Computed values

Q: What does RPBE on rescaled r²SCAN geometries give for He bound to the O vacancy in iridium oxide IrO2 (P4_2/mnm) (remark: not checked against measurements)?
A: The log₁₀ c_v for 50% He trapping at 100 °C (c_v in vacancies per host atom) is -3.8, the log₁₀ c_v for 50% He trapping at 400 °C (c_v in vacancies per host atom) is -2.3 and the log₁₀ c_v for 50% He trapping at 800 °C (c_v in vacancies per host atom) is -1.6.

Task: estimate the PBEsol on rescaled r²SCAN geometries result for He bound to the W vacancy in tungsten silicide WSi2 (I4/mmm) (remark: not checked against measurements).
Answer: log₁₀ c_v for 50% He trapping at 100 °C (c_v in vacancies per host atom) -57.6, log₁₀ c_v for 50% He trapping at 400 °C (c_v in vacancies per host atom) -32.1 and log₁₀ c_v for 50% He trapping at 800 °C (c_v in vacancies per host atom) -20.3

Task: estimate the r²SCAN+rVV10 on rescaled r²SCAN geometries result for He bound to the Al vacancy in Ti-Al compound TiAl (P4/mmm) (remark: not checked against measurements; run without spin, though r2SCAN would give the crystal moments).
Answer: log₁₀ c_v for 50% He trapping at 100 °C (c_v in vacancies per host atom) -31.0, log₁₀ c_v for 50% He trapping at 400 °C (c_v in vacancies per host atom) -17.7 and log₁₀ c_v for 50% He trapping at 800 °C (c_v in vacancies per host atom) -11.6